Within r²SCAN+rVV10, MgCdSe2 [No. 160] is found to have a volume of 27.2 Å³/atom.
Within r²SCAN+U, CaMgNiF6 [No. 163] is found to have a volume of 12.6 Å³/atom.